Calculated properties

Crystal & Symmetry & System & Theory & Remark & WF [eV] \\
\hline
SrRuRhP$_{2}$ & #119 & (100) facet, 5.9-Å-thick slab & r²SCAN+SOC & - & 4.09 \\
Sc$_{2}$AgGa & #123 & (110) facet, 7.0-Å-thick slab & r2SCAN & - & 3.72 \\
Sb$_{4}$SeTe$_{5}$ & #44 & (100) facet, 8.7-Å-thick slab & HSE06 & doubtful & 4.19 \\
NbMoSe3Te & Pmn21 & sheet, 3 layers & vdW-DF-cx & doubtful & 5.55 \\
LaRhSn$_{2}$ & #63 & (100) facet, 11.3-Å-thick slab & BEEF-vdW & - & 3.94 \\
Nb$_{2}$In$_{5}$ & - & (100) surface slab, thickness ~10 Å, Ga replacing the outermost In atoms & HSE06 & - & 3.95 \\
MgLa$_{2}$Zn & #225 & (110) facet, 10.7-Å-thick slab & r2SCAN & - & 3.01 \\
Ni$_{2}$Au$_{3}$CuSn$_{6}$ & #162 & (11$\bar{2}$0) facet, 7.2-Å-thick slab & HSE06 & - & 4.15 \\
Mg$_{5}$Sb & #65 & (100) facet, 11.1-Å-thick slab & r²SCAN+D3(BJ) & - & 3.66 \\
MnFe$_{5}$Ni$_{6}$ & #12 & (100) facet, 6.1-Å-thick slab & r2SCAN & - & 4.86 \\
AgIn$_{4}$ & #87 & (110) facet, 4.9-Å-thick slab & PBEsol & - & 4.29 \\
La$_{3}$Pt$_{2}$NiSn$_{3}$ & #189 & (10$\bar{1}$0) facet, 19.7-Å-thick slab & HSEsol & - & 2.87 \\
Sc$_{6}$MnGa$_{5}$ & #71 & (001) facet, 20.8-Å-thick slab & r2SCAN & - & 3.98 \\
Ca$_{4}$Ag$_{2}$ZnGa & #166 & (11$\bar{2}$0) facet, 5.1-Å-thick slab & GAM & - & 2.79 \\
Ni4Au2Sn7 & C2/m & (100) surface, 19.7 Å film & r2SCAN & - & 4.55 \\
Pt$_{2}$AuZn$_{3}$ & #123 & (110) facet, 4.0-Å-thick slab & r²SCAN+SOC & - & 4.79 \\